First-principles data

With LDA, we obtain for a (001) slab of FeB (Cmcm) (5.9-Å-thick slab) (remark: doubtful: it includes the strain energy of another functional's geometry) a surface energy σ of 3.73 J/m².